Computed values

pyrophanite (MnTiO3) (R-3), neutral O vacancy, O-rich
functional: r2SCAN+U
formation energy: 6.02 eV

Mn3GaN (Pm-3m), (100) surface
functional: r²SCAN
surface energy: 1.15 J/m²

SrPd3Bi2 (C2/m), (100) surface
functional: r²SCAN
surface energy: 0.59 J/m²

(013) HfZnAl surface (Imma)
functional: GGA-PBEsol
work function: 4.12 eV

cadmium pertechnetate (P-3m1)
functional: rev-vdW-DF2
formation energy: -1.46 eV per atom

Ag$_8$Hg$_{16}$In$_7$NbSe$_{32}$ (P1)
functional: r2SCAN+rVV10
remark: the magnetic order is undecided
magnetic moment: 0.03 μB per atom

LiLaSb (P-6m2)
functional: r2SCAN+rVV10
density: 5.68 g/cm³
energy above competing phases: -10 meV/atom
cohesive energy: 3.97 eV/atom
states at Fermi level: 0.19 per eV per atom

alpha-tantalum hemicarbide (P-3m1)
functional: r²SCAN
mean surface energy of the equilibrium shape: 2.85 J/m²
share of the equilibrium shape on its main form of face: 75 %
flatness of the equilibrium shape: 1
elongation of the equilibrium shape: 1.01
sphericity of the equilibrium shape: 0.88
formation energy of a 5 nm particle: -0.363 eV per atom

ordered Hg$_{0.25}$Zn$_{0.75}$Se (Pmn2$_1$)
functional: derived from HSE06, and from the study of doping limits (r2SCAN, against HSE06's band edges)
span between the two doping limits: 2.13 eV

HgMn$_{15}$O$_4$F$_{24}$ (Cm)
functional: r2SCAN+U
volume: 12.2 Å³ per atom

Li$_3$Sr$_2$Ge$_5$ (Ibam)
functional: r²SCAN
magnetic moment: 0.00 μB per atom

(100) potassium tantalum oxide surface (Pm-3m)
functional: r2SCAN+rVV10
remark: about 2.0 eV more on a face of like energy
semilocal electron affinity: 2.19 eV
semilocal ionisation energy: 4.82 eV

Mg4ZnSe5 (P3m1)
functional: an optimally tuned hybrid with spin-orbit coupling
computed band gap: 3.76 eV

ordered Ba$_{0.75}$Sr$_{0.25}$TiO$_3$ (I4mm)
functional: HSE
computed band gap: 3.32 eV

Cu$_4$Hg$_8$PtGa$_3$S$_{16}$ (I-4)
functional: r²SCAN
volume: 22.0 Å³ per atom

CdGa4Sb4Se (R3m)
functional: G0W0 with spin-orbit coupling
computed band gap: 0.53 eV